DFT results

CuPdP (F-43m, No. 216) was studied in MACE-MPA-0 (machine-learned potential), where its wavenumber of the lowest-lying optical phonon at the Brillouin zone centre (negative if imaginary) equals 120.5 cm⁻¹.

Zn2Al (P-3m1) was studied in rSCAN, where its E<sub>f</sub> equals 0.02 eV per atom.

Within PBEsol, ε1-Cu<sub>3</sub>Ge (Pmmn, No. 59) ((001)-plane biaxial strain: +1.5%, cell clamped out of plane) is found to have a wavenumber of the lowest-lying optical phonon at the Brillouin zone centre (negative if imaginary) of 100.1 cm⁻¹.

NiAl7 (C2/m) was studied in PBEsol, where its B<sub>0</sub> equals 102 GPa.

Pt<sub>3</sub>IrSi<sub>2</sub> (P-4m2, No. 115) was studied in HSE06, where its calculated energy gap equals 0.00 eV.

Within r2SCAN, K2Li4LaAcAs4 (C2/m) is found to have a volume per atom of 25.4 Å^3/atom.

Bi<sub>2</sub>AsS (R-3m, No. 166) was studied in PET-MAD-S 1.6 (machine-learned potential) (remark: doubtful: it relaxed to a cell whose proportions differ from the given one's by over 8%), where its volume per atom equals 26.4 Å^3/atom.

VNi5 (F-43m) (on the lattice of ZrNi5) was studied in HSE06, where its calculated energy gap equals 0.00 eV.

Within r2SCAN, ZrAgInAl (Pmmm, No. 47) (with the lattice vectors of ZrZnInAl) is found to have an electrical resistivity at 300 K of 12.5 μΩ cm.

Ag<sub>5</sub>Al (P4/mmm, No. 123) was studied in HISS (remark: without LO-TO splitting), where its highest phonon wavenumber at q = 0 (without LO–TO splitting) equals 233 cm⁻¹.

PtSiO<sub>3</sub> (C2/m, No. 12) was studied in r2SCAN+rVV10, where its volume per atom equals 11.9 Å^3/atom.

ordered KMgP<sub>0.5</sub>Sb<sub>0.5</sub> (P4mm, No. 99) was studied in TPSS, where its volume per atom equals 29.0 Å^3/atom.

TiRuO<sub>3</sub> (R-3, No. 148) was studied in r2SCAN+rVV10, where its volume per atom equals 10.3 Å^3/atom.

In2Al2As3Sb (Amm2) was studied in r2SCAN, where its volume per atom equals 27.1 Å^3/atom.

Within LAK, LaIrSiN (P4/nmm, No. 129) is found to have a volume per atom of 16.9 Å^3/atom.

Within r2SCAN, CaMgO<sub>2</sub> (Pmmn, No. 59) is found to have a volume per atom of 11.6 Å^3/atom.

PtAg<sub>3</sub> (Pm-3m, No. 221) was studied in HSE12, where its volume per atom equals 16.8 Å^3/atom.

Within WC, RbCrTe2 (R3m) is found to have a highest spin magnetic moment among all atomic sites of 3.229 μB.

BaYCuSe3 (Cmcm) (-3% biaxial strain in the (001) plane) was studied in HSE06, where its calculated minimum direct band gap equals 2.002 eV.

Within HSE06, BeGeSb<sub>2</sub> (I-42d, No. 122) is found to have a calculated minimum direct band gap of 0.961 eV.

FePd (I4<sub>1</sub>/amd, No. 141) ((001)-plane biaxial strain: +1%, cell clamped out of plane) was studied in PET-OMat-S (machine-learned potential), where its strain energy equals 2.854 meV atom⁻¹ and its half-trace of the in-plane stress tensor (compression negative) equals 3.218 GPa.

ZnGeSe<sub>2</sub> (R3m, No. 160) was studied in rev-vdW-DF2, where its hole conductivity effective mass (directional harmonic mean) equals 0.670 m₀, its Voigt–Reuss–Hill shear modulus equals 20.86 GPa, its E<sub>Hill</sub> equals 54.42 GPa, its C<sub>11</sub> equals 78.82 GPa and its C<sub>12</sub> equals 36.94 GPa.

Within r2SCAN, SrHfO<sub>3</sub> (R-3, No. 148) (+2% isotropic strain within the (0001) plane) is found to have a volume per atom of 15.1 Å^3/atom.

Within LDA, ordered Mg<sub>0.5</sub>Cd<sub>0.25</sub>Zn<sub>0.25</sub>O (P-4m2, No. 115) (+3% isotropic strain within the (001) plane) is found to have a volume per atom of 12.5 Å^3/atom.

Pb2AlTaO6 (Fm-3m) (-2% biaxial strain in the (001) plane) was studied in WC, where its strain energy equals 10.01 meV atom⁻¹ and its half-trace of the in-plane stress tensor (compression negative) equals -6.938 GPa.

Ag<sub>2</sub>O<sub>3</sub> (Fdd2, No. 43) (+1.5% [001] uniaxial strain) was studied in SevenNet-l3i5+D3(BJ) (machine-learned potential) (remark: without LO-TO splitting), where its highest phonon wavenumber at q = 0 (without LO–TO splitting) equals 516 cm⁻¹.

Within r2SCAN, MgIr<sub>2</sub>Sn<sub>2</sub> (P-3m1, No. 164) (+0.75% isotropic strain within the (11-20) plane) is found to have a calculated energy gap of 0.00 eV.

ordered Ba<sub>0.5</sub>Sr<sub>0.25</sub>Ca<sub>0.25</sub>Se (P2/m, No. 10) was studied in TASK (remark: doubtful), where its conduction-band effective mass equals 0.44 m₀.

ZrTe<sub>2</sub> (P6<sub>3</sub>mc, No. 186) was studied in LDA, where its wavenumber of the lowest-lying optical phonon at the Brillouin zone centre (negative if imaginary) equals 19.15 cm⁻¹.

Within mTASK, NaCN (Cc, No. 9) is found to have a calculated energy gap of 7.46 eV.

MgAu<sub>2</sub>Al (P6<sub>3</sub>/mmc, No. 194) was studied in r2SCAN, where its volume per atom equals 17.9 Å^3/atom.

RbFeTe2 (C2/c) was studied in r2SCAN, where its hole conductivity effective mass (directional harmonic mean) equals 0.801 m₀, its highest zone-center phonon frequency of the computed cell equals 246.2 cm⁻¹ and its highest spin magnetic moment among all atomic sites equals 3.409 μB.